DFT results

formula & case & method & remark & result \\
\hline
the reaction Ni(CH2CHCH2)(Cp)* + H* → Ni(CH2CHCH2)* + CpH* on Ni/Si-terminated NiSi(111) precovered with 2.6 H per nm² & 1.16 nm² cell & harmonic transition-state theory on optB88-vdW//rev-vdW-DF2 & the same calculation in rev-vdW-DF2 missed its lab check on clean surfaces' barriers; the layer rearranges into a higher form than its reference, and a lower one may exist; DFT didn't follow the whole path; may be too fast, as any rise to the separated fragments isn't counted & log10 k_fwd (s⁻¹ per site, unit coverages) at 200 °C 3.8; log10 k_fwd (s⁻¹ per site, unit coverages) at 300 °C 5.4; log10 k_fwd (s⁻¹ per site, unit coverages) at 400 °C 6.6 \\
reaction Ni(CH2CHCH2)(Cp)* → Ni(CH2CHCH)(Cp)* + H* on Ni-terminated δ-Ni2Si(100) (axes b < a < c) precovered with 7.6 H per nm² & slab cell with a surface area of 1.05 nm² & harmonic transition-state theory on r2SCAN+rVV10//rev-vdW-DF2 & the same calculation in rev-vdW-DF2 missed its lab check on clean surfaces' barriers; the layer rearranges into a higher form than its reference, and a lower one may exist; an adsorbate's ring lies on the surface, and has nearly left its metal; the barrier may be too high, as the path starts above the reactants' lowest state; may be too fast, as any rise to the separated fragments isn't counted & log10 of the forward rate constant in s⁻¹ at 200 °C 3.3; log10 of the forward rate constant in s⁻¹ at 300 °C 5.0; log10 of the forward rate constant in s⁻¹ at 400 °C 6.2 \\
the reaction CNH2* → NH2* + C* on Si-terminated Mo5Si3(110) & - & harmonic transition-state theory on RPBE//rev-vdW-DF2 & - & log10 of the forward rate constant in s⁻¹ at 200 °C -7.9; log10 of the forward rate constant in s⁻¹ at 300 °C -4.3; log10 of the forward rate constant in s⁻¹ at 400 °C -1.7; log10 kb (s⁻¹ per site, unit coverages) at 300 °C -1.8 \\
reaction AlH(CH3)2* → AlH(CH3)* + CH3* on Al/Sc-terminated Al3Sc(111) precovered with 2.5 Me-amd per nm² & 2.03 nm² cell, Me-amd: N,N'-dimethylacetamidinate & harmonic transition-state theory on rev-vdW-DF2 & this method missed its lab check on clean surfaces' barriers; the barrier may be too high, as the path starts above the reactants' lowest state; the surface itself rearranges; the layer rearranges into a higher form than its reference, and a lower one may exist & log10 of the forward rate constant in s⁻¹ at 200 °C 3.3; log10 of the forward rate constant in s⁻¹ at 300 °C 4.8; log10 of the forward rate constant in s⁻¹ at 400 °C 5.9; log10 kb (s⁻¹ per site, unit coverages) at 300 °C 6.1; log₁₀ of the reaction probability per gas-surface collision at 300 °C, without blocking by the layer -0.1 \\
reaction Ir(EtCp)(cod)* → Ir(cyclo[C(CH2CH2)CHCHCHCH])(cod)* + H* on Ir(100) & cod: 1,5-cyclooctadiene & harmonic transition-state theory on RPBE//rev-vdW-DF2 & the reactant is unbound in this method, so this means little & log10 of the forward rate constant in s⁻¹ at 200 °C 5.3; log10 of the forward rate constant in s⁻¹ at 300 °C 6.6; log10 of the forward rate constant in s⁻¹ at 400 °C 7.5 \\
loss of one H atom from adsorbed CH₃CHCH₂ to the surface, forming CH₃CCH₂* and H*, on Al-terminated NiAl(100) & - & harmonic transition-state theory on RPBE//rev-vdW-DF2 & - & log10 of the forward rate constant in s⁻¹ at 200 °C 1.6; log10 of the forward rate constant in s⁻¹ at 300 °C 3.6; log10 of the forward rate constant in s⁻¹ at 400 °C 5.1; log10 kb (s⁻¹ per site, unit coverages) at 300 °C 4.3; log10 of the reactive sticking coefficient at 300 °C -5.4 \\
the reaction cyclo[C(CH2CH3)(SiI)CHCHCHCH]* → (EtCp)* + SiI* on Co/Si-terminated CoSi2(110) & - & harmonic transition-state theory on rev-vdW-DF2 & this method missed its lab check on barriers; the barrier may be too low, as DFT didn't follow the whole path & log10 of the forward rate constant in s⁻¹ at 200 °C 6.3; log10 of the forward rate constant in s⁻¹ at 300 °C 7.5; log10 of the forward rate constant in s⁻¹ at 400 °C 8.4; log10 kb (s⁻¹ per site, unit coverages) at 300 °C 3.4 \\
reaction SiH4* + F* → SiH3* + HF* on Ru/Si-terminated CsCl-type RuSi(110) precovered with 12.3 F per nm² & slab cell with a surface area of 0.97 nm² & harmonic transition-state theory on rev-vdW-DF2 & this method missed its lab check on clean surfaces' barriers; the surface itself rearranges; the layer rearranges into a lower form than its reference; an adsorbed state may be short-lived; only a state on top of the layer, and a chemisorbed one may have been missed; it may split as it lands; the layer has a lower arrangement that the search missed; may include a further rebuilding of the surface & log10 k_fwd (s⁻¹ per site, unit coverages) at 200 °C -2.4; log10 k_fwd (s⁻¹ per site, unit coverages) at 300 °C -0.1; log10 k_fwd (s⁻¹ per site, unit coverages) at 400 °C 1.5 \\
reaction HfCpN* + H* → HfN* + CpH* on Hf/N-terminated HfN(100) & - & harmonic transition-state theory on RPBE//rev-vdW-DF2 & the saddle is only one stage's, and another may be higher; DFT didn't follow the whole path & log10 k_fwd (s⁻¹ per site, unit coverages) at 200 °C -11.9; log10 k_fwd (s⁻¹ per site, unit coverages) at 300 °C -7.6; log10 k_fwd (s⁻¹ per site, unit coverages) at 400 °C -4.7; log10 kb (s⁻¹ per site, unit coverages) at 300 °C 6.5 \\
the reaction AlI3* → AlI2* + I* on Al-terminated γ-TiAl(110) precovered with 4.4 N(CH3)2 per nm² & 1.37 nm² cell & harmonic transition-state theory on RPBE//rev-vdW-DF2 & the surface itself rearranges; the layer rearranges into a higher form than its reference, and a lower one may exist; the saddle has no imaginary mode on a rigid slab; may be too fast, as any rise to the separated fragments isn't counted; the reactant is unbound in this method, so this means little & log10 of the forward rate constant in s⁻¹ at 200 °C -6.2; log10 of the forward rate constant in s⁻¹ at 300 °C -3.0; log10 of the forward rate constant in s⁻¹ at 400 °C -0.8 \\
decomposition of adsorbed CHCCH(CH)O to adsorbed CHCHO and adsorbed CHC on the Rh(100) surface & - & harmonic transition-state theory on optB88-vdW//rev-vdW-DF2 & the same calculation in rev-vdW-DF2 missed its lab check on barriers & log10 of the forward rate constant in s⁻¹ at 200 °C 7.6; log10 of the forward rate constant in s⁻¹ at 300 °C 8.7; log10 of the forward rate constant in s⁻¹ at 400 °C 9.5; log10 kb (s⁻¹ per site, unit coverages) at 300 °C -0.4 \\
reaction Al(CH3CH(CH2)CH3)3I* + Cu* → Al(CH3CH(CH2)CH3)2I* + Cu(CH3CH(CH2)CH3)* on Al/Cu-terminated η2-CuAl(001) (axes b < c < a) & - & harmonic transition-state theory on RPBE//rev-vdW-DF2 & DFT didn't follow the whole path & log10 k_fwd (s⁻¹ per site, unit coverages) at 200 °C 4.8; log10 k_fwd (s⁻¹ per site, unit coverages) at 300 °C 6.2; log10 k_fwd (s⁻¹ per site, unit coverages) at 400 °C 7.1; log10 kb (s⁻¹ per site, unit coverages) at 300 °C 0.5 \\
CF₃CCHC(CF₃)O* → CF₃CCHC(CF₂)O* + F* step on the (101) face of Al/Cu-terminated θ-CuAl₂ & - & harmonic transition-state theory on rev-vdW-DF2 & this method missed its lab check on barriers & log10 of the forward rate constant in s⁻¹ at 200 °C 10.9; log10 of the forward rate constant in s⁻¹ at 300 °C 11.2; log10 of the forward rate constant in s⁻¹ at 400 °C 11.4; log10 kb (s⁻¹ per site, unit coverages) at 300 °C -1.3 \\
elementary step NH₃(ads) + Br(ads) → NH₂(ads) + HBr(ads) on tetragonal MoSi₂(110) (Mo/Si termination) & - & harmonic transition-state theory on r2SCAN+rVV10//rev-vdW-DF2 & the same calculation in rev-vdW-DF2 missed its lab check on barriers & log10 k_fwd (s⁻¹ per site, unit coverages) at 200 °C -4.3; log10 k_fwd (s⁻¹ per site, unit coverages) at 300 °C -1.5; log10 k_fwd (s⁻¹ per site, unit coverages) at 400 °C 0.4; log10 kb (s⁻¹ per site, unit coverages) at 300 °C 10.1 \\
reaction CH₂* → CH* + H* on Si-terminated MnP-type RhSi(011) (axes b < a < c) precovered with 12.6 Si per nm² & slab cell with a surface area of 1.58 nm² & harmonic transition-state theory on RPBE//rev-vdW-DF2 & the search may have missed a lower arrangement of the layer & log10 of the forward rate constant in s⁻¹ at 200 °C -2.3; log10 of the forward rate constant in s⁻¹ at 300 °C 0.4; log10 of the forward rate constant in s⁻¹ at 400 °C 2.3; log10 kb (s⁻¹ per site, unit coverages) at 300 °C -3.1 \\
reaction Ru(C2H5)Cp(CO)2* → Ru(cyclo[CCHCHCHCH])(C2H5)(CO)2* + H* on Ru(0001) precovered with 5.0 O per nm² & slab cell with a surface area of 1.59 nm² & harmonic transition-state theory on r2SCAN+rVV10//rev-vdW-DF2 & the same calculation in rev-vdW-DF2 missed its lab check on clean surfaces' barriers; may be too fast, as any rise to the separated fragments isn't counted & log10 of the forward rate constant in s⁻¹ at 200 °C 8.7; log10 of the forward rate constant in s⁻¹ at 300 °C 9.3; log10 of the forward rate constant in s⁻¹ at 400 °C 9.7 \\
CH₃NC* → CH₂NC* + H* on Al/Ru-terminated RuAl(110) & - & harmonic transition-state theory on r2SCAN+rVV10//rev-vdW-DF2 & the same calculation in rev-vdW-DF2 missed its lab check on barriers; the slab's lower magnetic state isn't used & log10 of the forward rate constant in s⁻¹ at 200 °C 3.6; log10 of the forward rate constant in s⁻¹ at 300 °C 5.0; log10 of the forward rate constant in s⁻¹ at 400 °C 6.1; log10 kb (s⁻¹ per site, unit coverages) at 300 °C 5.9 \\
reaction RhCl₃* → RhCl₂* + Cl* on Al/Rh-terminated RhAl(110) precovered with 5.9 Cl per nm² & slab cell with a surface area of 1.01 nm² & harmonic transition-state theory on RPBE//rev-vdW-DF2 & an adsorbed state may be short-lived; the saddle has no imaginary mode on a rigid slab; may be too fast, as any rise to the separated fragments isn't counted & log10 of the forward rate constant in s⁻¹ at 200 °C 11.8; log10 of the forward rate constant in s⁻¹ at 300 °C 12.0; log10 of the forward rate constant in s⁻¹ at 400 °C 12.1 \\
the reaction CoCl2* → CoCl* + Cl* on Al/Co-terminated CoAl(110) precovered with 5.5 C2H5 per nm² & 0.91 nm² cell & harmonic transition-state theory on r2SCAN+rVV10//rev-vdW-DF2 & the same calculation in rev-vdW-DF2 missed its lab check on clean surfaces' barriers; the energy of spin polarization is rev-vdW-DF2's; the layer rearranges into a higher form than its reference, and a lower one may exist; the saddle has no imaginary mode on a rigid slab; the search may have missed a lower arrangement of the layer; the slab's lower magnetic state isn't used; may be off by tenths of an eV, from the treatment of spin & log10 of the forward rate constant in s⁻¹ at 200 °C 11.6; log10 of the forward rate constant in s⁻¹ at 300 °C 11.8; log10 of the forward rate constant in s⁻¹ at 400 °C 11.9 \\
reaction Ti(N(CH3)2)4* + H* → Ti(N(CH3)2)3* + HN(CH3)2* on Si/Ti-terminated Ti5Si3(0001) & - & harmonic transition-state theory on rev-vdW-DF2 & this method missed its lab check on barriers; the program warned about an electronic state; an H atom lies under the surface at this top, so a lower path may exist; a much lower path may exist; only an estimate, as no saddle converged & log10 k_fwd (s⁻¹ per site, unit coverages) at 200 °C -5.1; log10 k_fwd (s⁻¹ per site, unit coverages) at 300 °C -1.9; log10 k_fwd (s⁻¹ per site, unit coverages) at 400 °C 0.5; log10 kb (s⁻¹ per site, unit coverages) at 300 °C 1.7 \\
Ta(CH₃)₃Cl₂* → Ta(CH₃)₂Cl₂* + CH₃* on I-precovered, Si-terminated TaSi₂(10-12) (6.5 I/nm²) & slab cell with a surface area of 1.53 nm² & harmonic transition-state theory on optB88-vdW//rev-vdW-DF2 & the same calculation in rev-vdW-DF2 missed its lab check on clean surfaces' barriers; the surface itself rearranges; an adsorbed state may be short-lived; the layer rearranges into a higher form than its reference, and a lower one may exist; the search may have missed a lower arrangement of the layer; only an estimate, as no saddle converged; may be too fast, as any rise to the separated fragments isn't counted & log10 of the forward rate constant in s⁻¹ at 200 °C -10.2; log10 of the forward rate constant in s⁻¹ at 300 °C -6.7; log10 of the forward rate constant in s⁻¹ at 400 °C -4.2 \\
bond-breaking step MoO₂Br₂* → MoOBr₂* + O* on aluminum-precovered molybdenum (110), 14.3 Al nm⁻² & slab cell with a surface area of 1.12 nm² & harmonic transition-state theory on optB88-vdW//rev-vdW-DF2 & the same calculation in rev-vdW-DF2 missed its lab check on clean surfaces' barriers; an adsorbed state may be short-lived; it may split as it lands; the barrier may be far too high, as the top wasn't joined to the reactant; no saddle, as the path falls straight to the products; may be too fast, as any rise to the separated fragments isn't counted & log10 of the forward rate constant in s⁻¹ at 200 °C 9.0; log10 of the forward rate constant in s⁻¹ at 300 °C 9.7; log10 of the forward rate constant in s⁻¹ at 400 °C 10.1 \\
cleavage of one H atom from adsorbed NH₂ to form NH* and H* on the Sc/Si termination of ScSi(010) (axes chosen so that c < a < b) & - & harmonic transition-state theory on rev-vdW-DF2 & this method missed its lab check on barriers & log10 of the forward rate constant in s⁻¹ at 200 °C -5.3; log10 of the forward rate constant in s⁻¹ at 300 °C -2.0; log10 of the forward rate constant in s⁻¹ at 400 °C 0.3; log10 kb (s⁻¹ per site, unit coverages) at 300 °C 1.8 \\
CH₂CH* → CH₂C* + H* on the Al-terminated D0₂₃ ZrAl₃(110) surface & - & harmonic transition-state theory on optB88-vdW//rev-vdW-DF2 & the same calculation in rev-vdW-DF2 missed its lab check on barriers & log10 of the forward rate constant in s⁻¹ at 200 °C 5.4; log10 of the forward rate constant in s⁻¹ at 300 °C 6.7; log10 of the forward rate constant in s⁻¹ at 400 °C 7.6; log10 kb (s⁻¹ per site, unit coverages) at 300 °C 6.4 \\